We ran GGA-PBEsol on As4HgMg4Zn (#156) (-3% axial strain in the [0001] direction) and found that its onset of strong absorption (10 per μm) is 1.357 eV, its reflectance at 589 nm is 44.74 %, its refractive index at 589 nm is 4.579, its extinction coefficient at 589 nm is 1.421, its refractive index at 193 nm is 0.873 and its extinction coefficient at 193 nm is 2.430.
We ran r²SCAN on Br3Cl4Cs4Ge2I (#38) (remark: doubtful: the k-mesh, or the interpolation on it, may be too coarse) and found that its onset of strong absorption (10 per μm) is 2.126 eV, its reflectance at 589 nm is 20.85 %, its refractive index at 589 nm is 2.608 and its extinction coefficient at 589 nm is 0.403.